First-principles data

trirutile MgSb2O6(101) covered by orthorhombic Ag2GeO3(010)
functional: r2SCAN+rVV10 with HSE06 band edges
hole barrier from Ag2GeO3 into MgSb2O6: 2.12 eV
electron barrier from MgSb2O6 into Ag2GeO3: 0.0858 eV

Immm CsS(011) on P63/mmc MoSe2(0001)
functional: r2SCAN+rVV10 with HSE06 band edges
hole barrier from CsS into MoSe2: 0.777 eV
electron barrier from MoSe2 into CsS: 2.08 eV

orthorhombic GeSe(100) covered by orthorhombic SiSe2(110)
functional: r2SCAN+rVV10 with HSE06 band edges
hole barrier from SiSe2 into GeSe: -1.41 eV
electron barrier from GeSe into SiSe2: -0.0834 eV

hexagonal WSe2(0001) covered by tetragonal Tb2O2Te(101), coincidence cell 2
functional: r2SCAN+rVV10 with HSE06 band edges
remark: 4f levels left out
hole barrier from Tb2O2Te into WSe2: 1.19 eV
electron barrier from WSe2 into Tb2O2Te: 1.54 eV

wurtz-stannite AgCd2GaS4(010) covered by triclinic Bi4O7(010)
functional: r2SCAN+rVV10 with HSE06 band edges
hole barrier from Bi4O7 into AgCd2GaS4: -0.482 eV
electron barrier from AgCd2GaS4 into Bi4O7: -0.617 eV

P42/mnm MgF2(100) on C2/m In2Ge2O7(110)
functional: r2SCAN+rVV10 with HSE06 band edges
hole barrier from MgF2 into In2Ge2O7: -2.84 eV
electron barrier from In2Ge2O7 into MgF2: 2.91 eV

B1 LiF(100) covered by cubic InP(110)
functional: r2SCAN+rVV10 with HSE06 band edges
hole barrier from InP into LiF: 4.70 eV
electron barrier from LiF into InP: -5.77 eV

cubic SrS(100) covered by orthorhombic KAs(001)
functional: r2SCAN+rVV10 with HSE06 band edges
hole barrier from KAs into SrS: 2.41 eV
electron barrier from SrS into KAs: 0.336 eV

R-3m NaRhO2(10-14) on P42/mnm SnO2(100)
functional: r2SCAN+rVV10 with HSE06 band edges
hole barrier from NaRhO2 into SnO2: 1.99 eV
electron barrier from SnO2 into NaRhO2: 2.39 eV

cubic BaSnO3(100) covered by rhombohedral RbSmSe2(11-20)
functional: r2SCAN+rVV10 with HSE06 band edges
remark: 4f levels left out
hole barrier from RbSmSe2 into BaSnO3: 1.75 eV
electron barrier from BaSnO3 into RbSmSe2: 1.68 eV

I4/mmm Ba2HfS4(110) on R3c Ag3AsSe3(11-20)
functional: r2SCAN+rVV10 with HSE06 band edges
hole barrier from Ba2HfS4 into Ag3AsSe3: -1.19 eV
electron barrier from Ag3AsSe3 into Ba2HfS4: -0.914 eV

rhombohedral KLaO2(10-14) covered by cubic AlP(110)
functional: r2SCAN+rVV10 with HSE06 band edges
hole barrier from AlP into KLaO2: 1.78 eV
electron barrier from KLaO2 into AlP: -1.09 eV

tetragonal Bi2O2Se(112) covered by hexagonal CuScO2(10-10), coincidence cell 2
functional: r2SCAN+rVV10 with HSE06 band edges
hole barrier from CuScO2 into Bi2O2Se: -0.560 eV
electron barrier from Bi2O2Se into CuScO2: 2.14 eV

P-3m1 HfS2(0001) on Fm-3m KBr(100)
functional: r2SCAN+rVV10 with HSE06 band edges
hole barrier from HfS2 into KBr: -0.291 eV
electron barrier from KBr into HfS2: -3.96 eV

Fm-3m Li3Sb(110) on I-42d CuGaSe2(110)
functional: r2SCAN+rVV10 with HSE06 band edges
hole barrier from Li3Sb into CuGaSe2: 0.714 eV
electron barrier from CuGaSe2 into Li3Sb: 0.379 eV

rhombohedral KPrO2(10-14) covered by cubic SrO(100)
functional: r2SCAN+rVV10 with HSE06 band edges
remark: 4f levels left out
hole barrier from SrO into KPrO2: -0.0118 eV
electron barrier from KPrO2 into SrO: -0.261 eV

cubic SrS(100) covered by tetragonal GeO2(100)
functional: r2SCAN+rVV10 with HSE06 band edges
hole barrier from GeO2 into SrS: -1.50 eV
electron barrier from SrS into GeO2: -1.17 eV

orthorhombic CaTiO3(001) covered by tetragonal InGaP2(100) [zincblende (110)]
functional: r2SCAN+rVV10 with HSE06 band edges
hole barrier from InGaP2 into CaTiO3: 3.25 eV
electron barrier from CaTiO3 into InGaP2: 1.11 eV

Pnma LaScO3(100) on F-43m GaP(110)
functional: r2SCAN+rVV10 with HSE06 band edges
hole barrier from LaScO3 into GaP: -2.71 eV
electron barrier from GaP into LaScO3: 0.917 eV

monoclinic As2Se3(010) covered by orthorhombic Zn2SnO4(010) [spinel (110)]
functional: r2SCAN+rVV10 with HSE06 band edges
hole barrier from Zn2SnO4 into As2Se3: -1.62 eV
electron barrier from As2Se3 into Zn2SnO4: -0.767 eV

rhombohedral NaErS2(10-14) covered by cotunnite-type BaH2(100)
functional: r2SCAN+rVV10 with HSE06 band edges
remark: 4f levels left out
hole barrier from BaH2 into NaErS2: 0.00259 eV
electron barrier from NaErS2 into BaH2: 0.748 eV

Pa-3 MgTe2(110) on Fm-3m CaS(100)
functional: r2SCAN+rVV10 with HSE06 band edges
hole barrier from MgTe2 into CaS: 1.16 eV
electron barrier from CaS into MgTe2: -0.488 eV

rhombohedral Al2O3(0001) covered by rhombohedral RbHoSe2(0001), coincidence cell 2
functional: r2SCAN+rVV10 with HSE06 band edges
remark: 4f levels left out
hole barrier from RbHoSe2 into Al2O3: 4.61 eV
electron barrier from Al2O3 into RbHoSe2: -1.02 eV

tetragonal Ba2ZrO4(001) covered by cubic LiBr(110), coincidence cell 2
functional: r2SCAN+rVV10 with HSE06 band edges
hole barrier from LiBr into Ba2ZrO4: -0.702 eV
electron barrier from Ba2ZrO4 into LiBr: 0.821 eV